Simulation summary

Compound; Symmetry; Theory; Formation energy [eV/atom]; measured
(NH4)2PdCl6 (ammonium hexachloropalladate); Fm-3m, No. 225; r2SCAN+rVV10; -0.72; formation enthalpy = -0.6229 eV/atom
Ti6ON5; C2/m, No. 12; r²SCAN; -2.08; -
Li2ZnSiTe4; I-4, No. 82; r2SCAN+rVV10; -0.61; -
LaCuInGa2; Imm2, No. 44; r²SCAN; -0.56; -
Sc5Au4Ga; P4/mmm, No. 123; r²SCAN; -0.82; -
Y6Pd2Al; Immm, No. 71; r²SCAN; -0.54; -
C2H6ClN5O4; P-1, No. 2; r2SCAN+rVV10; -0.23; -
CsScGeCl6; P312, No. 149; r2SCAN+rVV10; -1.96; -
HfMnRh2; Fm-3m, No. 225; r²SCAN; -0.83; -
Pu2PoO6; P-3m1; r²SCAN; -2.73; -
Rh2Ir3S8; C2/m, No. 12; r²SCAN; -0.47; -
FeNi4Pt7; P-1, No. 2; r²SCAN; -0.14; -
BaCu2(AsO4)2; P-1, No. 2; r²SCAN; -1.55; -
CsCdNpS3; Cmcm, No. 63; r2SCAN+rVV10; -1.54; -
ZnIn3Ga3Ge2; P-62m, No. 189; r²SCAN; 0.13; -
Mn5Rh; Amm2, No. 38; r²SCAN; -0.18; -